Calculated properties

| crystal | space group | case | functional | remark | result |
|---|---|---|---|---|---|
| SiHCl$_{3}$* → SiHCl$_{2}$* + Cl* on Br-precovered, Si-terminated TaSi$_{2}$(10$\bar{1}$2) (7.9 Br/nm²) | - | 1.53 nm² cell | harmonic transition-state theory on rev-vdW-DF2 | this method missed its lab check on clean surfaces' barriers; the surface itself rearranges; the layer rearranges into a lower form than its reference; the layer rearranges into a higher form than its reference, and a lower one may exist; the layer has a lower arrangement that the search missed; may include a further rebuilding of the surface; only an estimate, as no saddle converged | lg(k$_{rev}$/s⁻¹) at 300 °C, site-normalised, unit coverages 1.7 |
| As dangling bond (backed by two Ga and one Al) with added NH2 near the interface of Al2O3 on As-terminated GaAs(001) | - | 1.0 Å into the GaAs from interface 2, the lower As-terminated (001) face of GaAs against Al2O3 | HISS | one site in one model; shallow levels aren't counted; a lower structure may be missing; the passivant also bonds to other atoms | charge state with the lowest formation energy at every Fermi level in the GaAs gap 0.00 e |
| In-site-doped InSb (F-43m) with 4.5×10²⁰ Ca atoms per cm³ (3.12% of that sublattice) | - | periodic array of neutral dopants, at the undoped r2SCAN+rVV10 lattice, no spin-orbit coupling | r²SCAN | not checked against measurements | free-hole count per dopant 1 |
| antiferrodistortive STO | - | W$_{\mathrm{Ti}}$ defect, charge +1, spin 1/2, about C1 symmetry, nucleus: O with 1 W at 1.94 Å, 1 Ti at 2.01 Å and 2 Sr at 2.72 to 2.74 Å, 1.94 Å from the atom with the most spin | r2SCAN on HSE06 geometries | some of the distortion may be the host's own; in a test radical the isotropic part was over 25% off the all-electron value | ¹⁷O isotropic hyperfine coupling constant -0.01 MHz; uniaxial hyperfine constant b of the oxygen-17 nucleus (A∥ = a + 2b) -2.46 MHz |
| AlN(0001), with OH on three in four of the top Al atoms and H2O on the rest | - | Cl atom (bonded to Mo; one of 2 alike) of intact adsorbed MoO2Cl2, coverage 1.00 per nm² | r2SCAN on r2SCAN+rVV10 geometries | the slab has an unscreened polarization field; the surface is metastable, as it has a lower form | Bader atomic charge q(Cl) in the electronic ground state -0.48 e; CLS_max − CLS_min for Cl 2p3/2 over like atoms (initial state) 0.15 eV |
| amorphous In-Ga-Zn oxide (In:Ga:Zn = 1:4:1) | - | O atom (neighbours Ga at 1.80 Å (which has 4 O), Ga at 1.85 Å (4 O), In at 2.31 Å (6 O)), defect-free, quenched sample 6, 1 eV broadening, energy scale calibrated to ZnO's measured peak | LAK with a full core hole on r2SCAN geometries | not checked against measurements; a learned potential made the glass | oxygen K-edge photoabsorption cross section at peak 1 of 3 0.96 Mb; absolute height of the 2nd of 3 peaks in the oxygen K-edge absorption spectrum 0.79 Mb; O K-edge XAS peak height (absolute cross section, 3rd of 3 peaks) 0.52 Mb |
| a-In-Zn-O (cation ratio In:Zn = 2:1) | - | In atom (bonded to 6 O; 3.42 Å from the defect) at interstitial H (charge -1; as H on metal; nearest metals Zn at 1.6 Å, Zn at 2.4 Å, In at 2.7 Å, In at 3.3 Å and In at 3.4 Å) | r²SCAN | such values missed their lab check, which had only other elements; a learned potential made the glass; usually not the lowest form at this charge | ¹¹⁵In C_Q -192 MHz; EFG asymmetry parameter η 0.85 |
| (001) silicon with a Si$_{4}$O$_{5}$N$_{2}$ overlayer | - | Si dangling bond (backed by three Si, a centre of the Pb family) near the interface, 0.9 Å into the Si from interface 1, total charge +1, reaction: Si-H → bare Si + H on a nearby anion | r²SCAN | one path at one site in one model; only H's modes are counted; the same calculation in HSE06 missed its lab check | ΔZPE of the forward barrier for H -0.066 eV; ZPE correction to the forward barrier (D) -0.047 eV; ZPE correction to the reverse activation energy (H) -0.189 eV; zero-point contribution to the barrier of the back reaction with deuterium -0.133 eV; reaction-energy shift from zero-point motion for ¹H 0.122 eV; ZPE(final state) − ZPE(initial state), D isotope 0.087 eV |
| bare α-Al2O3(1-102) | - | etch step *Al + *OH + HCl(g) → *Al-Cl + H2O(g) (HCl turning OH into H2O; once the site has reacted with 1 HCl), 1.22 nm² cell | r2SCAN+rVV10 | - | change in supercell dipole along the outward surface normal, from the pre-reaction surface to the post-reaction surface free of gaseous products -0.25 e Å |
| Si_Al at the (112)[1$\bar{1}$0] symmetric tilt grain boundary in θ-CuAl$_{2}$ | - | one solute atom per 0.83 nm² | r²SCAN | not checked against measurements; the fracture surfaces are metastable | change in Griffith work of interfacial separation per solute atom (Rice-Wang, negative if embrittling), solute kept at the site where cleavage finds it -0.32 eV; change in ideal work of separation per area, solute remaining where cleavage leaves it -0.06 J m-2; free-surface segregation energy ΔE$_{seg}$^FS in CuAl$_{2}$, relative to the solute on a substitutional bulk site, with the solute where cleavage leaves it (negative = segregation favored) -0.40 eV |
| gallium(III) arsenide (GaAs) | - | H$_{\mathrm{i}}$-Se$_{\mathrm{As}}$ pair, charge +1, spin 1/2, about C3v symmetry, nucleus: As with 4 Ga at 2.42 to 2.46 Å, 3.63 Å from the atom with the most spin, mean of 3 alike | HSE06 | this charge is never the stable one; the isotropic part lacks core polarization; in a test radical the isotropic part was over 25% off the all-electron value | Fermi contact hyperfine constant of ⁷⁵As 17.1 MHz; axial hyperfine interaction parameter b for ⁷⁵As (where A∥ = a + 2b) 1.80 MHz |
| zirconium diboride (ZrB$_{2}$) | P6/mmm | vacancy-assisted Sn migration, on Zr's site, paired with a vacancy of Zr | RPBE on r2SCAN geometries | not checked against measurements; may not be converged with the cell's size | impurity–vacancy binding energy (positive if attractive) 0.50 eV |
| Ge(100)(2×1)-H, one H atop each dimer atom | - | 1.28 nm² cell | r2SCAN+rVV10 | - | valence band maximum of the slab's upper half relative to vacuum -4.92 eV; CBM of the slab's upper half vs. vacuum -3.54 eV |
| gas-phase ligand exchange MoHCp(CO)3 + SiH3N(CH3)2 → Mo(N(CH3)2)Cp(CO)3 + SiH4 | - | - | transition-state theory with Eckart tunneling on PW6B95-D3(BJ)//ωB97X-D3(BJ) | not checked against measurements; part of the path wasn't followed, so the barrier may be higher | log10(k$_{∞}$/cm³ molecule⁻¹ s⁻¹) at 100 °C -49.4; log10(k$_{∞}$/cm³ molecule⁻¹ s⁻¹) at 200 °C -42.4; log10(k$_{∞}$/cm³ molecule⁻¹ s⁻¹) at 300 °C -37.8; log10(k$_{∞}$/cm³ molecule⁻¹ s⁻¹) at 400 °C -34.6 |
| otherwise H-passivated C(110) diamond surface | - | reaction C2H4(g) → C2H4* (addition to dangling bonds; one C atom bonds to the bare site) at a bare C atom, a neighbouring C bears H, 1.07 nm² cell | r2SCAN+rVV10 | - | R(C-C) in the transition-state geometry, new bond 2.12 Å; lower bound on ν$_{imag}$ at the transition state 428 cm⁻¹ |
| a 4-atom Sn cluster on 4H-SiC(0001), with one H on each top Si atom | - | lowest form found, unreacted with the surface | PBEsol | the same calculation in r2SCAN+rVV10 missed its lab check | cluster binding energy per atom vs. separated adatoms on the surface (positive = bound) 2.06 eV; reaction energy for cluster(N) → cluster(N−1) + isolated adatom, all adsorbed 3.44 eV; energy cost of dividing into two surface-bound clusters with 2 and 2 atoms 4.14 eV |
| hafnon (hafnium orthosilicate) | - | Ti$_{\mathrm{Hf}}$-F$_{\mathrm{O}}$ pair, charge -1, spin 1, about Cs symmetry, nucleus: O with 1 Si at 1.61 Å, 1 Hf at 2.13 Å and 1 Ti at 2.26 Å, 2.26 Å from the atom with the most spin | r2SCAN on HSE06 geometries | - | eQV_zz/h at the ¹⁷O nucleus -2.88 MHz; N↑ − N↓ in the atom's Voronoi cell 0.028 electrons |
| cubic yttria | Ia$\bar{3}$ | Al$_{\mathrm{Y}}$ defect, charge +1, spin 1/2, on the Y site with 6 O at a mean 2.28 Å, about C1 symmetry, nucleus: Al with 4 O at 1.82 to 1.88 Å, part of the defect, 2.89 Å from the atom with the most spin | HSE06 | the isotropic part lacks core polarization | smallest-magnitude principal value of the ²⁷Al hyperfine tensor -4.06 MHz; intermediate-magnitude principal value of the ²⁷Al hyperfine tensor -5.07 MHz; largest-magnitude principal value of the ²⁷Al hyperfine tensor -5.37 MHz |
| aqueous oxidation of the Si-Ge bond of Si(OH)2-Ge on an edge of a ten-atom cage cut from silicon and capped with H, as on a (100) face, with Si elsewhere (a cluster model of SiGe) by H2O2 | - | 3 further explicit waters, etchant at 1 mol/L, multistep oxidation | ωB97M-V/SMD//B3LYP-D4 | this method missed its lab check; ωB97M-V's barriers for Ge and SiGe are far above those from measured etch rates | ΔE‡_elec(gas) contribution to ΔG‡ (25 °C) -27.4 kJ mol⁻¹; implicit solvation term in ΔG‡ (25 °C) 53.1 kJ mol⁻¹; ZPE correction to the activation free energy at 25 °C 1.0 kJ mol⁻¹; thermal enthalpy contribution to ΔG‡ at 25 °C 0.3 kJ mol⁻¹; ΔG‡ − ΔH‡ at 25 °C (entropic term, −TΔS‡) 53.7 kJ mol⁻¹ |
| the reaction ScCp2Cl* → ScCp2* + Cl* on Al/Sc-terminated Al3Sc(111) precovered with 2.5 (Cp) per nm² | - | 2.03 nm² cell | RPBE//rev-vdW-DF2 | the surface itself rearranges; any barrier to entering the layer is left out | E$_{TS}$ − E(gas-phase reactant) 1.32 eV |
| SrZrO$_{3}$ perovskite with 2 Ta on Zr sites and 1 strontium vacancy per 8 f.u. | - | lowest arrangement found, stress-free, space group P1, pseudocubic axes a ≤ b ≤ c | PBEsol | not checked against measurements; the cell is polar, so this may be a frozen ferroelectric's response; includes local shifts around the defects | formal-charge ionic polarization 4.3 μC cm⁻² |
| clean GaN(10-10) | - | reaction NH2N(CH3)2(g) → NH2* + N(CH3)2* (dissociative adsorption; NH2 goes to the N atom and N(CH3)2 to the Ga atom) at two top atoms that face each other across a trough (bare Ga and bare N), 1.32 nm² cell | r2SCAN+rVV10 | - | R(N-N) in the transition-state geometry, new bond 1.91 Å; transition-state interatomic distance of the N–Ga bond made in the reaction 1.98 Å; transition-state interatomic distance of the N–N bond broken in the reaction 2.05 Å; lower bound on ν$_{imag}$ at the transition state 383 cm⁻¹ |
| ($\bar{1}$11) surface of β-ZrF$_{4}$ | - | ligand transfer F* + SOCl2 → Cl* + SOFCl, which hands Cl to a top Zr atom (originally bonded to 6 F), 1.80 nm² cell | rev-vdW-DF2//r2SCAN+rVV10 | r2SCAN+rVV10 missed its lab check on barriers; the barrier may be largely the molecule's release from another site | E$_{a}$ from the adsorbed state 1.31 eV; transition-state energy relative to the separated reactants 0.81 eV; reverse barrier height referenced to the adsorbed products -0.03 eV |
| monoclinic zirconium dioxide | P2$_{1}$/c | C$_{\mathrm{O}}$-C$_{\mathrm{O}}$ pair, charge +1, spin 1/2, on the O site with 3 Zr at a mean 2.09 Å and the O site with 3 Zr at a mean 2.09 Å, about C1 symmetry, nucleus: O with 4 Zr at 2.16 to 2.28 Å, 2.97 Å from the atom with the most spin | HSE06 | - | ¹⁷O isotropic hyperfine coupling constant -4.35 MHz; uniaxial hyperfine constant b of the oxygen-17 nucleus (A∥ = a + 2b) -3.10 MHz; eQV_zz/h at the ¹⁷O nucleus 0.52 MHz; EFG asymmetry parameter η 0.29; N↑ − N↓ in the atom's Voronoi cell 0.023 electrons; s-projected spin magnetization within the atom's PAW sphere 0.001 electrons |